Compound; Space group; System; lab value; Method; Remark; Result
Zn3Al5; P2/m; -; -; r2SCAN; -; average of the 12 shortest interatomic distances from the Zn site 2.795 Å
ScLuTi2O6; P-3m1; at 5 GPa; -; PBEsol; -; magnetic moment per atom 0.10 μB/atom
VNbC2; Imma; -; -; PBE; -; formation energy per atom -0.50 eV atom⁻¹
ZnCu2; I4/mmm; -; -; r2SCAN; without LO-TO splitting; maximum zone-center phonon frequency (no LO-TO splitting) 198 cm-1
C3 Ge1 Si3 Sn1; P3m1, no. 156; +3% biaxial strain in the (0001) plane; -; PET-OMAD-S (machine-learned potential); -; "strain energy 19.76 meV atom⁻¹; average of the two in-plane principal stresses (tension taken as positive) 7.436 GPa"
gallium antimonide; Cmcm, no. 63; -; -; PBE; -; density of electronic states g(E) within roughly 0.4 eV on either side of the Fermi level 0.400 states/eV per atom
Cu1 K5 Se3; P-62m, no. 189; -0.75% biaxial strain in the (0001) plane; -; PBE; -; computed bandgap energy 0.65 eV
zinc metastannate; R-3, no. 148; on the lattice of ZnGeO3; -; PBEsol; -; bulk modulus K 311 GPa
wurtzite AlP; P63mc; +2% biaxial strain in the (0001) plane; unstrained AlP (zincblende, F-43m): smallest direct gap 3.62 eV (298 K); HSE06@PBE; -; computed minimum direct band gap 2.762 eV
sodium indate; R-3m, no. 166; +1.6% biaxial strain in the (0001) plane; -; PBE; -; "strain energy 4.880 meV atom⁻¹; average of the two in-plane principal stresses (tension taken as positive) 3.851 GPa"
cuprostibite (dicopper antimonide); -; -1.5% biaxial strain in the (001) plane; -; PBE+rVV10L; -; density of electronic states g(E) within roughly 0.2 eV on either side of the Fermi level 0.319 states/eV per atom
W4NbC5; I4/mmm; -; -; PET-OMat-S (machine-learned potential); without LO-TO splitting; maximum zone-center phonon frequency (no LO-TO splitting) 645 cm-1